hybrid DFT (HSE06) predicts that Mg2Mn3O8 (Pmn21, no. 31) has a theoretical minimum direct energy gap of 3.54 eV. GW (G₀W₀@r2SCAN) gives SrMg2Bi2 (P-3m1, no. 164) a theoretical minimum direct energy gap of 1.50 eV, a QP weight at the VBM of 0.77, a quasi-particle pole strength at the conduction band bottom of 0.79, a theoretical band gap in the presence of spin-orbit coupling of 0.93 eV and a theoretical SOC-corrected minimum direct gap of 0.93 eV. r2SCAN+rVV10 predicts that YAgP2Se6 (P-31c, no. 163) has a theoretical minimum direct energy gap of 1.95 eV. hybrid DFT (HSE06) predicts that K2LiAlH6 (R-3m, no. 166) has a theoretical minimum direct energy gap of 4.05 eV and a theoretical band gap in the presence of spin-orbit coupling of 3.70 eV.